First-principles data

PrRuTcO6 (space group P312) by r2SCAN (remark: 4f moments left out) -> net magnetic moment μ 0.00 μB/atom
manganese oxide (MnO) (space group P21/c) by r2SCAN+U -> net magnetic moment μ 0.00 μB/atom
MnCrCl4 (space group P21212) by r2SCAN+U -> net magnetic moment μ 0.00 μB/atom
LiMnPO4·3H2O (space group P31c) by r2SCAN+U+rVV10 (remark: the magnetic order is undecided) -> net magnetic moment μ 0.00 μB/atom
Mn-Pd-Sn compound Mn4Pd5Sn4 (space group P-4m2) by r2SCAN -> net magnetic moment μ 1.27 μB/atom
nickel zirconium sulfide (NiZrS2) (space group P2/m) by r2SCAN+rVV10 -> net magnetic moment μ 0.00 μB/atom
Be3AlCrN5 (space group P21) by r2SCAN -> net magnetic moment μ 0.00 μB/atom
scheelite-type CaZnF4 by r2SCAN -> net magnetic moment μ 0.00 μB/atom